Ti dissolved interstitially in a-SiCN:H with 39% H, +2 charge state, Fermi level at the middle of the gap, averaged over supercells using the most stable site in each by DFT (r2SCAN) (remark: not checked against measurements; the glass is a bond-switching model; the glass settled further in some cells) => solution energy (against bulk Ti) 2.08 eV, solution energy (against a free Ti atom) -2.57 eV
gallium(III) phosphide, Si substitutional on P (Si_P), charge 0, spin 1/2, about Cs symmetry, nucleus: Ga with 1 Si at 2.36 Å and 3 P at 2.36 to 2.38 Å, 2.36 Å from the atom with the most spin by hybrid DFT (HSE06) (remark: probably depends on the cell's size; sensitive to the k-mesh; rough, as it's sensitive to the k-mesh; the isotropic part lacks core polarization) => principal ⁶⁹Ga hyperfine value (smallest in size) -38.2 MHz, principal ⁶⁹Ga hyperfine value (middle in size) -38.8 MHz, principal ⁶⁹Ga hyperfine value (largest in size) -40.6 MHz
bixbyite In2O3 (space group Ia-3), C on O's site next to Ga on In's site, charge +2, C1 symmetry, local vibrational mode: the highest of 3 found about its light atoms, an asymmetric O-C-O stretch by DFT (r2SCAN) => share of the mode's kinetic energy (on the defect's C) 0.68, share of the mode's kinetic energy (on an O 1.27 Å from the defect's C, the higher in share of 2 such) 0.16, share of the mode's kinetic energy (on an O 1.27 Å from the defect's C, the lower in share of 2 such) 0.15, angle of the motion from a ⟨110⟩ direction (for the defect's C) 4 degrees
amorphous indium-zinc oxide (1:1 In:Zn), Zn atom (bonded to 4 O; 3.75 Å from the defect) at an O vacancy holding one H (charge -1; as H on metal; the missing O was bonded to 1 In and 2 Zn; nearest metals Zn at 1.8 Å, In at 2.4 Å, Zn at 2.4 Å, In at 3.4 Å and Zn at 3.7 Å) by DFT (r2SCAN) (remark: such values missed their lab check; a learned potential made the glass; it may ionize in a larger cell; metals trap two of the electrons, and in HSE06 such forms are almost never as stable as charge +1) => quadrupole coupling C_Q of ⁶⁷Zn 15.8 MHz, field-gradient asymmetry η 0.69
ZrO2, tetragonal, S.G. P42/nmc, cation sites 3.12% Ga and 3.12% V, stress-free, Zr30GaVO64 SQS supercell, one configuration by r²SCAN+rVV10 (remark: not checked against measurements) => shortest edge of the pseudocubic cell 5.073 Å, middle edge of the pseudocubic cell 5.078 Å, longest edge of the pseudocubic cell 5.201 Å
orthorhombic dimolybdenum carbide (space group Pbcn), B interstitial migration, fastest direction: [001], at 1 bar B2H6 and 1 bar H2, dilute limit, compound formation neglected by r²SCAN + harmonic transition-state theory (remark: not checked against measurements; one saddle of the network is mostly a move of host atoms, with an assumed prefactor; beyond the dilute limit, so only a formal value) => log10 of the permeability in atoms/(m s) (400 °C) 6.5, log10 of the permeability in atoms/(m s) (800 °C) 14.5
amorphous-phase InGaZnO4, O atom (neighbours Ga at 1.85 Å (which has 4 O), Ga at 1.98 Å (5 O), In at 2.25 Å (5 O); 2.39 Å from the defect) at an O vacancy (charge +2; the missing O was bonded to 2 Ga and 1 Zn; nearest metals Zn at 2.1 Å, Ga at 2.4 Å, Zn at 2.9 Å, Ga at 2.9 Å and In at 3.1 Å) by HSE06 ΔSCF on r²SCAN geometries (remark: not checked against measurements; a learned potential made the glass; without the cell's charged background, about 0.2 eV higher per unit of positive charge) => core-level O 1s binding-energy shift (relative to its element's mean in the defect-free film) 0.12 eV
Si(111) slab with H atoms on the remaining surface sites, band of the symmetric Si-H stretch of SiH3 bonded to Si (one mode per cell) at the reacting site after the step Si2H6(g) → Si2H5* + H* (at two neighbouring top atoms (bare Si and bare Si)), 1.2 nm² per periodic cell by r²SCAN+rVV10 (remark: not checked against measurements; the product may have lower forms) => infrared intensity (per cell, field normal to the surface) 55 km/mol
Langmuir–Hinshelwood reaction between N2H4* and Br* giving NH2NH* and HBr* on Mo/N-terminated beta-Mo2N(001) by harmonic transition-state theory on RPBE//rev-vdW-DF2 (remark: a lower minimum lies just before the saddle; no saddle, and the path may rise further) => log10 of the forward rate constant in s⁻¹ (200 °C, per site at unit coverages) -1.9, log10 of the forward rate constant in s⁻¹ (300 °C, per site at unit coverages) 0.9, log10 of the forward rate constant in s⁻¹ (400 °C, per site at unit coverages) 2.9
amorphous indium-zinc oxide (1:2 In:Zn), O atom (bonded to 4 Zn at 1.93 to 2.03 Å), defect-free, melt-quenched sample 7 by LAK on r²SCAN geometries (remark: such values missed their lab check; a learned potential made the glass) => quadrupole coupling C_Q of ¹⁷O -2.56 MHz
monoclinic HfO2 (space group P21/c), F on O's site next to Nb on Hf's site, in its lowest form at each charge by DFT (r2SCAN) (remark: the supercell may bias an open shell's anisotropy; not checked against measurements) => slope of the formation energy with tensile biaxial strain in the (001) plane (charge 0) -10 meV/%, slope of the formation energy with tensile strain under uniaxial stress along [100] (charge 0) -26 meV/%
amorphous SiO2 surface with an OH density of 4.1 nm⁻², etch step (*O)2Si(OH)2 + HF(g) + NH3(g) → (*O)SiF(OH)2 + *OH + NH3(g) (HF breaking the Si-O back bond, with NH3 as the proton's relay), initial d(Si–O) = 1.60, 1.63, 1.64, 1.64 Å at one Si site, 1.45 nm² supercell by ωB97M-V//r²SCAN+rVV10 with a CCSD(T) cluster correction (remark: not checked against measurements; a better way to the gas may need less; one patch of a glass that a learned potential made; one site of one small amorphous model; the surface is metastable, as it has a lower form) => desorption energy of the gaseous product 0.66 eV
hydroxylated hexagonal La2O3(0001) (10.0 OH/nm²), C atom (in C4H13HfN2O; bonded to 3 H and N; one of 4 alike) of the adsorbed product of the step O-Hf(NMe2)3* + H2O → O-Hf(NMe2)2(OH)* + HNMe2 (earlier: Hf(NMe2)4 binds at O-H and loses NMe2 as HNMe2), 0.83 nm⁻² coverage by r²SCAN ΔSCF on r²SCAN+rVV10 geometries (remark: not checked against measurements; one of several forms of this termination; the surface is metastable, as it has a lower form; the product may have lower forms) => initial-state part of the C 1s shift (relative to C bonded to 3 H and N in gaseous Hf(NMe2)4, a mean over 8 such atoms) -1.03 eV
bilayer of ZrSSe (Se-Zr-S from the bottom) on ZrSSe (S-Zr-Se from the bottom) with its upper layer shifted 5/12 of the cell's long diagonal from AbC CaB stacking, stacking letters run upward from the bottom, anion sites capitalized, AbC AbC falls at 1/3 by r²SCAN+rVV10 (remark: not checked against measurements) => energy relative to AbC AbC stacking 12.95 meV per unit cell, interlayer spacing between the facing atomic planes 3.160 Å
amorphous oxide with a metal composition of In:Ga:Zn = 1:4:1, Ga atom (bonded to 5 O; 3.49 Å from the defect) at an O vacancy holding two H (charge 0; as two H on metals; the missing O was bonded to 3 Ga and 1 Zn; nearest metals Ga at 1.7 Å, Ga at 2.0 Å, Ga at 2.4 Å, Zn at 2.7 Å and Ga at 3.5 Å) by HSE06 on r²SCAN geometries (remark: such values missed their lab check; a learned potential made the glass) => quadrupole coupling C_Q of ⁷¹Ga 16.6 MHz
m-zirconium oxide, Ga substitutional on Zr (Ga_Zr), charge +1, spin 1, about C1 symmetry, nucleus: Ga with 5 O at 1.89 to 2.13 Å, part of the defect, 2.13 Å from the atom with the most spin by DD-PBE0 on HSE06 geometries (remark: a lower, rearranged state exists; the isotropic part lacks core polarization) => isotropic ⁶⁹Ga hyperfine coupling a -46.8 MHz, axial ⁶⁹Ga hyperfine coupling b (A∥ = a + 2b) 0.55 MHz
bare Ru(0001), band of the symmetric C-H stretch of CH2 bonded to C and Zn (one mode per cell) at the reacting site before the step ZnEt* → Zn* + Et* (earlier: ZnEt2 dissociates at its bond to Et), 1.0 nm² cell by rev-vdW-DF2 (remark: not checked against measurements) => infrared intensity (per cell, field normal to the surface) 4.1 km/mol
orthorhombic zirconium disilicide (space group Cmcm), isolated [100] nanowire with a diameter of 0.42 nm, made, modeled as a periodic ZrSi2 cell of 3 atoms by PBEsol on rescaled r²SCAN geometries (remark: not checked against measurements) => excess energy over the bulk crystal (0 K) 2.361 eV/atom, excess energy per nominal surface area (0 K) 2.39 J/m²
2H-MoS2 (space group P63/mmc), Ru on Mo's site by DD-RSH-CAM => classical barrier to nonradiative capture (electron capture at charge +1) 0.94 eV
polar orthorhombic Hf0.5Zr0.5O2 (space group 29) with cation-site Y at 12.5% and compensating O vacancies on 3.12% of the O sublattice, εxx = εyy = -2% referred to the polar phase's (111) plane, this phase's own lowest-energy orientation, one SQS realization, Hf14Zr14Y4O62 by HSE06 on r²SCAN+rVV10 geometries (remark: not checked against measurements) => calculated band gap (counting any defect levels) 5.4 eV
TS3 for Ge–O cleavage by HF in the GeO2 cluster model Ge(OH)3-OGe(OH)3 in aqueous solution, 1 further explicit water, etchant at 1 mol/L, associative path; at this point: 2 H transfers by B3LYP-D4/C-PCM => Ge-O distance (bond to the leaving group) 1.886 Å, magnitude of the imaginary frequency 524 cm-1
zinc-blende boron nitride, complex formed by a C substitutional on B and an O substitutional on N (C_B–O_N), charge +1, spin 1/2, about C3v symmetry, nucleus: N with 1 C at 1.44 Å and 3 B at 1.58 to 1.60 Å, 1.44 Å from the atom with the most spin, mean of 3 alike by r²SCAN on HSE06 geometries => quadrupole coupling eQVzz/h of ¹⁴N 2.53 MHz, net spin on the atom (in its Voronoi cell) 0.014 electrons
bare rutile GeO2(110), ordered monolayer of the carboxylic acid C9H18O2 (R-COOH → RCOO* + H*, R = octyl, H* on a surface anion), 2.8 molecules per nm², 1 per cell by r²SCAN+rVV10 on rev-vdW-DF2 geometries (remark: this kind of calculation missed its lab check; sensitive to the slab's thickness; such changes were mostly too negative) => change in work function on coating (the step in the vacuum level, with no band bending) -2.69 eV
equilibrium in water between reactants [MoO2(C2H2O4)(C2O4)(OH)]⁻ + C2H2O4 and products [MoO2(C2HO4)(C2H2O4)(C2O4)]⁻ + H2O, ligand, in any protonation state: oxalate by ωB97M-V/C-PCM//B3LYP-D4 with no outer waters (remark: not checked against measurements, and ωB97M-V/SMD's mean absolute error on binding constants is 9.3 log units) => log10 of the equilibrium constant at 25 °C -2.5
gas-phase reaction SiH(CH3)3 + SiH3N(CH3)2 → SiH(CH3)2(N(CH3)2) + SiH3CH3 by ωB97M-V//ωB97X-D3(BJ) (remark: not checked against measurements) => activation enthalpy at 298 K (from separated reactants, singlet path) 182.7 kJ/mol
reaction Ir(hfac)(CO)2(g) + 15/4 O2(g) → Ir(s) + 5/2 CF2O(g) + 9/2 CO2(g) + HF(g), hfac: hexafluoroacetylacetonate by CCSD(T) with measured sublimation enthalpies => reaction enthalpy at 298 K -17.04 eV
a single Nb adatom at a close-packed step of V(110) by DFT-PBEsol => distance to the nearest V atom (at the step's foot) 2.41 Å, Bader charge (at the step's foot) -0.23 e, magnitude of its Hirshfeld spin moment (at the step's foot) 0.00 μB
CH3NH* dissociating to CH3* + NH* on Al/Cu-terminated η2 CuAl(001) in the b < c < a axis convention by harmonic transition-state theory on r²SCAN+rVV10//rev-vdW-DF2 (remark: the same calculation in rev-vdW-DF2 missed its lab check on barriers) => log10 of the forward rate constant in s⁻¹ (200 °C) -10.1, log10 of the forward rate constant in s⁻¹ (300 °C) -5.9, log10 of the forward rate constant in s⁻¹ (400 °C) -2.9, log10 of the backward rate constant in s⁻¹ (300 °C, per site at unit coverages) -7.8
AlN(10-10), with one NH2 on each top Al and one H on each top N, C atom (in C5H5Mg; bonded to H, 2 C and Mg; one of 3 alike) of the adsorbed product of the step N-H* + MgCp2 → N-Mg(C5H5)* + CpH, coverage 1.08 per nm² by r²SCAN on r²SCAN+rVV10 geometries (remark: the product may have lower forms) => Bader charge of C (ground state) -0.27 e, Bader charge of C (with the core hole, counting its charge) -1.31 e, adsorbate's gain of Bader electrons with the core hole (which overstates the charge transfer) 0.11, range of the initial-state C 1s shifts over the like atoms (highest less lowest) 0.10 eV
the reaction CH3CH2CH2* → CH3CHCH2* + H* on Sc/Si-terminated ScSi(010) (axes c < a < b) by optB88-vdW//rev-vdW-DF2 (remark: the same calculation in rev-vdW-DF2 missed its lab check) => activation barrier from the adsorbed reactant 0.77 eV
V_O + 2 F near the m-HfO2(001)/a-SiO2 interface, z = 6.2 Å into amorphous SiO2, with z = 0 at interface 1 by DFT (r2SCAN) (remark: one site in one model; shallow levels aren't counted) => stable charge across the gap of monoclinic HfO2 0.00 e
HfO2/SiO2 on Si0.75Ge0.25(001) strained to Si, Si atom (bonded to 1 P at 2.33 Å, 2 Si at 2.37 to 2.39 Å and 1 Ge at 2.41 Å; bonded to the added P; 4.5 Å into the Si0.75Ge0.25 from the Si0.75Ge0.25/SiO2 interface at the channel's upper face) at P on Si's site with added H (charge 0; 1.9 Å into the Si0.75Ge0.25 from the Si0.75Ge0.25/SiO2 interface at the channel's upper face) in a stack by r²SCAN ΔSCF on HSE06 geometries (remark: atoms' shifts narrowly missed their lab check; one small model of the interface; the alloy is an ordered stand-in; the frozen core made Si's shifts 12% too large in test molecules) => core-level Si 2p binding-energy shift (relative to the mean line inside the Si0.75Ge0.25 without the defect) 0.67 eV